Simulation summary

hybrid DFT (HSE06) run on hexagonal La2O3, F atom occupying an O lattice site adjacent to a Sr atom occupying a La lattice site, charge +1, spin 1/2, on the O site with 6 La at a mean 2.73 Å, about C1 symmetry, nucleus: F with 5 La at 2.79 to 2.83 Å, 1 Sr at 2.82 Å and 6 O at 3.05 to 3.18 Å, part of the defect, 3.98 Å from the atom with the most spin (remark: a lower, rearranged state exists; in a test radical the isotropic part was over 25% off the all-electron value) finished: principal ¹⁹F hyperfine value (smallest in size) = 1.13 MHz, principal ¹⁹F hyperfine value (middle in size) = -1.18 MHz, principal ¹⁹F hyperfine value (largest in size) = -1.67 MHz, core-polarization part of the isotropic ¹⁹F hyperfine coupling = 0.06 MHz
hybrid DFT (HSE06) run on corundum (Al2O3), F atom occupying an O lattice site adjacent to a Mg atom occupying an Al lattice site, charge +1, spin 1/2, about C1 symmetry, nucleus: F with 2 Al at 1.88 to 2.06 Å and 1 Mg at 1.93 Å, part of the defect, 4.11 Å from the atom with the most spin (remark: HSE06, which gave the structure, may spread the hole too far; in a test radical the isotropic part was over 25% off the all-electron value) finished: principal ¹⁹F hyperfine value (smallest in size) = -1.27 MHz, principal ¹⁹F hyperfine value (middle in size) = -1.29 MHz, principal ¹⁹F hyperfine value (largest in size) = 1.36 MHz, core-polarization part of the isotropic ¹⁹F hyperfine coupling = 0.01 MHz